Calculated properties

Within MACE-MPA-0 (machine-learned potential), SrNiRuGe2 (strontium nickel ruthenium germanide) in I-4m2, #119 ((001)-plane biaxial strain: +3%) (remark: without LO-TO splitting) is found to have a top zone-centre optical mode of 228 1/cm. VTaP2 in Pmc21 was studied in r2SCAN, where its ΔHf equals -0.86 eV per atom. Within HSE06+BSE, calcium fluoride in Pnnm, #58 is found to have a binding energy of the first direct exciton of 1.766 eV and a n_BSE(589 nm) of 1.522. As measured, CaF2 (Fm-3m) has an exciton binding energy of 1 eV (single crystal, from exciton peak to conduction band bottom, spectra accuracy about 0.6 eV, X-ray emission/quantum yield spectra). As measured, CaF2 (fluorite, Fm-3m) has a refractive index of 1.43 (at 1000 nm). Tl2BaCd2O4 in C2/m was studied in r2SCAN, where its mean atomic volume equals 20.3 A^3/atom. Within GW (G0W0 from r²SCAN), In2GaAl3As6 (indium gallium aluminum arsenide) in C222, #21 is found to have a theoretical Eg of 1.76 eV. Within PBEsol, BeCdZn2Te4 in R3m (remark: without LO-TO splitting) is found to have a top zone-centre optical mode of 467 1/cm. Within PET-OMat-S (machine-learned potential), SbInF6 in R-3 is found to have an isotropic shear modulus μ (Hill approximation) of 13.39 GPa, a Young's modulus (Voigt–Reuss–Hill average) of 30.89 GPa, an elastic stiffness coefficient c11 of 33.11 GPa, an elastic stiffness coefficient c12 of -6.15 GPa, an elastic stiffness coefficient c13 of 13.86 GPa and an elastic stiffness coefficient c33 of 36.67 GPa. Within MN12-SX, SrN6 (strontium nitride) in Fddd, #70 (at p = 2.5 GPa) is found to have a theoretical smallest direct gap of 5.100 eV. Zr3ScV4Ge4 (zirconium scandium vanadium germanide) in I4mm, #107 was studied in PBEsol, where its elastic stiffness coefficient c33 equals 298.4 GPa, its elastic stiffness coefficient c44 equals 98.29 GPa, its Poisson's ratio (Hill) equals 0.332, its isotropic aggregate VP equals 5.786 km/s, its polycrystalline transverse sound velocity equals 2.905 km/s and its θD^el equals 381.5 K. ScGa2AlO6 (scandium gallium aluminum oxide) in R-3, #148 was studied in PBEsol, where its lowest ω_opt(Γ) (< 0 if imaginary) equals 140.8 1/cm, its one-third of the trace of the high-frequency dielectric tensor equals 4.122, its polarization-averaged long-wavelength refractive index equals 2.030 and its refractive index difference ne − no equals -0.198. Within r2SCAN, LaYSbN2 in I4mm, #107 is found to have a density of 5.842 g cm⁻³, a mean nearest-neighbour (NN) spacing of 2.517 angstrom, a lattice parameter a of 4.243 angstrom, a cell length c of 11.92 angstrom and a mean bond length between the N site and its 4 nearest neighbours of 2.332 angstrom. Within PBEsol, Ba2Cu2STeSe in Cm, #8 is found to have a theoretical Eg of 0.83 eV. Hg3BeSeTe3 in Pmm2, #25 was studied in HSE06, where its lattice parameter a equals 4.380 angstrom, its lattice parameter b equals 8.760 angstrom, its cell length c equals 6.295 angstrom, its density equals 7.375 g cm⁻³ and its mean nearest-neighbour (NN) spacing equals 2.571 angstrom. Within LAK, the Ti-Ta-Mo compound Ti2TaMo3 in P2/m, #10 is found to have a DOS near EF (about ±0.2 eV) of 1.083 states/eV per atom. SrCuYSe3 (strontium copper yttrium selenide) in P21/m, #11 was studied in HSE06, where its theoretical smallest direct gap equals 1.546 eV. Within r2SCAN, Zr4Cd in I4/mmm is found to have a ΔHf of -0.06 eV per atom.